Simulation summary

crystal	symmetry	system	theory	result
NbTiSr2O6	P4/mmm	-	DFT-PBEsol	lowest zone-center optical phonon frequency (negative if imaginary) -80.56 1/cm
NbRuO4	Cmmm	pressurized to 15 GPa	BLYP	net magnetic moment μ 0.0 Bohr magnetons per atom
GaAl5P6	Cm	-	optB88-vdW	calculated band gap 1.8 eV
VHfN2	P3m1	-	DFT-r2SCAN	near-Fermi-level density of states (DOS, window half-width ≈ 0.4 eV) 0.542 states/eV per atom